{"formula": "W solute occupying a host-atom site in the Σ5 (310)/[001] symmetric tilt GB of fcc Cu", "case": "GB doped with 1 W per 0.20 nm², tension along z (GB normal) at 0 K, ε_xx = ε_yy = 0, 40-site bicrystal, min. width 3.6 Å, inter-GB distance 12 Å, ε_zz referred to the undoped bicrystal length, σ_zz > 0 for tension", "xc": "RPBE", "tensile stress at 0% strain [GPa]": 0.5, "tensile stress at 3% strain [GPa]": 4.8, "tensile stress at 6% strain [GPa]": 8.4, "tensile stress at 9% strain [GPa]": 11.3, "tensile stress at 12% strain [GPa]": 13.6, "tensile stress at 15% strain [GPa]": 15.2}